Simulation summary

Compound, Space group, System, Theory, Remark, Result
MgLa₂O₄ (magnesium lanthanum oxide), Cmce, "(110) surface plane, film thickness 12.5 Å", DFT-HSE06, -, electron affinity (EA) 1.13 eV
Ru-Rh-Pt compound Ru₅RhPt₂, P3m1, "(112̄0) surface plane, film thickness 4.1 Å", r²SCAN+SOC, -, mean density of states in a window of roughly ±0.2 eV centred on EF 1.516 states/eV per atom
Li-Ba-Bi compound Li₄BaBi₂, R3̄m, "(101̄1) surface plane, film thickness 12.4 Å", DFT-PBEsol, -, electron affinity (EA) 2.46 eV
1T-VS2, P-3m1, "Sn substituting for V, 1 in 9", HSE06+D3(BJ), -, mean density of states in a window of roughly ±0.4 eV centred on EF 0.123 states/eV per atom; spin polarisation near the Fermi level 80.81 %; highest spin magnetic moment among all atomic sites 1.793 μ_B
ZrRuSi (zirconium ruthenium silicide), Cc, "neutral vacancy on the zirconium sublattice (VZr) (9-fold site), 36-atom cell, chemical potentials of the pure elements", DFT-PBEsol, -, formation energy E_f 4.07 eV
Be₃ZnTe₄ (beryllium zinc telluride), P4̄3m, "substitutional gallium impurity at the beryllium site (GaBe), substituted fraction x = 1/12", DFT-r2SCAN, -, total magnetic moment per cell 1 μ_B; highest spin magnetic moment among all atomic sites 0.240 μ_B
VInF3, C2/m, "(010) surface, 8.0 Å film", DFT-r2SCAN, -, highest spin magnetic moment among all atomic sites 2.001 μ_B
CaSc2Pt3, P4/mmm, "(101) surface, 12.4 Å film", DFT (LDA), doubtful: it includes the strain energy of another functional's geometry, γ_surf 1.87 J m-2
BeZnCd₄Te₆ (beryllium zinc cadmium telluride), Cm, -, DFT (LDA), -, theoretical bandgap 0.89 eV
Ba₂MgH₆ (barium magnesium hydride), Fm3̄m, "substitutional silver impurity at the magnesium site (AgMg), substituted fraction x = 1/8", DFT-r2SCAN, -, substitution energy 2.73 eV
VGe₂O₆ (001) surface, C2/c, film thickness 5.2 Å, DFT-HSE06, doubtful: it includes the strain energy of another functional's geometry, γ_surf 1.30 J m-2
ZrPt₇Ge₂ (zirconium platinum germanide), I4/mmm, "(100) surface plane, film thickness 8.0 Å", DFT-r2SCAN, -, electron work function 4.93 eV